First-principles data

According to LDA+SOC, BaSrPt2Ga2 (P-3m1, #164) has a DOS near EF (about ±0.2 eV) of 0.587 states/eV per atom.